| crystal | symmetry | functional | E_f [eV atom⁻¹] |
|---|---|---|---|
| La2FeCo | R3m | r2SCAN+rVV10 | 0.1 |
| BaCu2V2O8 | I-42d | r2SCAN+U | -2.1 |
| Na2NiVS4 | P-1 | r2SCAN | -1.1 |
| Sr6N3BrF2 | P-3m1 | r2SCAN | -1.9 |